| Compound | Symmetry | System | Theory | Computed band gap [eV] |
|---|---|---|---|---|
| tetragonal CrAu8 | I4/mmm | (110) surface plane, 12.2 Å film | PBEsol+DMFT | 0.00 |